Simulation summary

B2 Co1 Fe1 in P2$_{1}$/m, no. 11 by MACE-MPA-0 (machine-learned potential) -> energy of formation -0.36 eV per atom